{"formula": "BiNa₂O₆Sb", "sg": "R3, rhombohedral", "case": "+1% (0001) biaxial strain", "xc": "PBE", "effective mass of electrons [m₀]": 0.42}
{"formula": "FGa₂Sb", "sg": "P6̄m2, hexagonal", "xc": "rev-vdW-DF2", "volume [Å^3/atom]": 25}
{"formula": "IrMn", "sg": "P4/mmm, tetragonal", "case": "-2.4% (001) biaxial strain", "xc": "SevenNet-l3i5 (machine-learned potential)", "ΔE vs. the undeformed cell [meV atom⁻¹]": 25.50, "mean in-plane stress σ_∥ (positive = tensile) [GPa]": -14.09}
{"formula": "SiGe", "sg": "R-3m", "xc": "PBE", "volume [Å^3/atom]": 22}
{"formula": "AgIn₂KS₄", "sg": "I4̄, tetragonal", "xc": "PBE", "ΔH_f [eV per atom]": -0.6}
{"formula": "Pb₂SSe₅Zr₂", "sg": "Amm2, orthorhombic", "xc": "mBJ", "effective mass of electrons [m₀]": 0.54}
{"formula": "CoFeNiRe", "sg": "Pmmm, orthorhombic", "xc": "SevenNet-0 (machine-learned potential)", "remark": "not the ground state", "min. optical phonon freq. at Γ (imag. as negative) [1/cm]": 103.3}
{"formula": "AlHgIn", "sg": "F4̄3m, cubic", "xc": "PBE", "remark": "without LO-TO splitting", "maximum zone-center phonon frequency (no LO-TO splitting) [1/cm]": 140}
{"formula": "AlInOs₂Sc₄", "sg": "Pmmm, orthorhombic", "xc": "PBE", "mean density of states in a window of roughly ±0.2 eV centred on E_F [states/eV per atom]": 0.336}
{"formula": "Cr₂N₄TiZr", "sg": "P2/m, monoclinic", "xc": "MACE-MPA-0 (machine-learned potential)", "G_Hill [GPa]": 93.78, "E_Hill [GPa]": 246.7, "isotropic Poisson ratio (VRH)": 0.315, "polycrystalline longitudinal sound velocity [km/s]": 7.364, "polycrystalline transverse sound velocity [km/s]": 3.826, "Debye characteristic temperature from elastic data [K]": 597.9}
{"formula": "PbSn2O3", "sg": "P4/nmm", "case": "+1.5% uniaxial strain along [001]", "xc": "PBE0@PBE", "calculated lowest direct band-gap energy E_dir [eV]": 2.679}
{"formula": "PdNiSi2", "sg": "Pmn21", "case": "-0.5% biaxial strain in the (100) plane", "xc": "PBE", "volume [Å^3/atom]": 14}
{"formula": "C₃Hf₂Zr", "sg": "P2₁/m, monoclinic", "xc": "PBEsol", "ΔH_f [eV per atom]": -1.0}
{"formula": "Si₄TiW", "sg": "Amm2, orthorhombic", "case": "uniaxial strain ∥ [100]: +2%", "xc": "PBEsol", "mean density of states in a window of roughly ±0.2 eV centred on E_F [states/eV per atom]": 0.518, "ΔE vs. the undeformed cell [meV atom⁻¹]": 2.713, "uniaxial tensile stress (negative in compression) [GPa]": 3.063}
{"formula": "MgZnO2", "sg": "Pmc21", "case": "+3% uniaxial strain along [100], other dimensions held", "xc": "rigid-ion Morse (force field)", "min. optical phonon freq. at Γ (imag. as negative) [1/cm]": 105.0}
{"formula": "MgS₃Sn", "sg": "P1, triclinic", "xc": "mBJ", "calculated lowest direct band-gap energy E_dir [eV]": 1.613}